Formula	Space group	Functional	Mean screening shift of Pd 3d5/2 [eV]
PdSc₂Si₃	Pmmn	r²SCAN	0.73